YAg6Al4 (space group #187), Ag-site Au (AuAg) (11-fold site), substituted fraction x = 1/18
functional: PET-OMAD-S (machine-learned potential)
substitution energy: -0.7 eV

beta1-Cu3Al (space group Fm-3m), W substituting for Cu (next to 4 Al and 4 Cu), 1 in 24
functional: HSE06 hybrid DFT
substitution energy: 2.2 eV

MgMn2O8 (space group #164)
functional: rVV10
formation energy: -1.7 eV/atom

Zr3TiS4Se4 (space group #8)
functional: vdW-DF-C09
remark: doubtful: the gap is so narrow that the bands may be inverted
hole mass (harmonic mean over directions): 0.249 m_e

RbKZnGe (space group #38), K-site Sr (SrK), substituted fraction x = 1/8
functional: DFT (PBEsol)
calculated widest gap near the Fermi level: 0.267 eV
calculated gap between filled and empty levels: 0.000 eV

Ta3Nb5 (space group #123), neutral Nb-site vacancy (VNb) (site 3 of 3), 32-site supercell, μ_Nb at the Nb-rich limit
functional: MACE-MPA-0 (machine-learned potential)
formation energy: 2.7 eV

YCoSi (100) (space group #129), t_film = 5.9 Å
functional: BEEF-vdW
work function: 3.5 eV

Pd3Ni5 (space group R-3m)
functional: DFT (PBEsol)
lattice constant a: 2.611 Å
lattice constant c: 49.53 Å